formula; space group; measured; functional; result
Nd3Ni13B2; P6/mmm; a = 5.023 Å (298 K); r2SCAN0; "lattice constant a 5.106 Å; c 10.717 Å"
W5B21; P63/m, no. 176; -; PBE0; formation energy -0.2 eV per atom
tetragonal scheelite BiVO4; -; a = 5.147, c = 11.722 Å (tetragonal scheelite type); vdW-DF2; "lattice constant a 5.253 Å; c 12.005 Å"
O3-LiVO2; -; -; PBE+U; formation energy -2.4 eV per atom